Calculated properties

r2SCAN run on ScTiNi in P-62m, (10-10) surface, 3.6 Å film (remark: doubtful) finished: electron work function = 2.91 eV
r2SCAN run on Ga2Al2P3Sb in P3m1, Ge substituting for Al (next to 3 P and 1 Sb), 12.5% Ge (remark: doubtful: the moment doesn't fit the electron count, so bands are partly filled on this k-mesh) finished: total spin moment m_s of the cell = 0.556 Bohr magnetons, largest local magnetic moment (spin contribution) = 0.089 Bohr magnetons
HISS run on MgAu6Zn5 in Immm, (001) surface plane, 19.7 Å film finished: electron work function = 4.91 eV
rVV10 run on MgBrAt in C2/m, sheet, 2 layers finished: electron effective mass = 0.22 m_0
r²SCAN+SOC run on RuS (ruthenium monosulfide), neutral point defect V_{S} in a sheet, 36-atom cell finished: electron work function = 4.98 eV
r2SCAN run on Nb3Si2 in P4/mbm, Ga substituting for Nb (4-fold site), 1 in 18 finished: substitution energy E_sub = 1.17 eV
LDA run on HfTa2SnSe8 in P2/m finished: mean density of states in a window of roughly ±0.4 eV centred on E_F = 0.266 states/eV per atom
PBEsol run on Ni2Se3 in R-3c, (0001) surface plane, 13.0 Å film finished: mean density of states in a window of roughly ±0.4 eV centred on E_F = 0.600 states/eV per atom
r2SCAN run on YIr3 in C2/m, (100) surface plane, 4.3 Å film finished: electron work function = 4.31 eV
HSE06 run on Si4Ge3Sn in Cmm2, neutral point defect V_{Si} (next to 2 Ge and 2 Si), 32-atom cell, from the pure elements (remark: doubtful: it includes the strain energy of another functional's geometry) finished: formation energy E_f = 3.03 eV
r2SCAN run on LaCoZn in P-62m, (10-10) surface, 18.2 Å film finished: mean density of states in a window of roughly ±0.2 eV centred on E_F = 0.615 states/eV per atom
rSCAN run on MgPt5As in P4/mmm, point defect Ag_{Mg}, 1 in 4 (remark: doubtful: it includes the strain energy of another functional's geometry) finished: substitution energy E_sub = 3.04 eV